HSE06 on r2SCAN geometries gives an O atom (bonded to 2 In and 2 Zn; 2.70 Å from the defect) at an O vacancy (charge +2; the missing O was bonded to 2 Ga and 3 Zn; nearest metals Zn at 2.1 Å, Ga at 2.2 Å, Zn at 2.4 Å, Zn at 2.4 Å and Ga at 2.8 Å) in low-density a-InGaZnO4 model with ρ = 5.53 g·cm⁻³ (remark: such values missed their lab check; a learned potential made the glass; includes a lasting rearrangement of the glass) a ¹⁷O NMR quadrupolar coupling parameter C_Q of 4.47 MHz.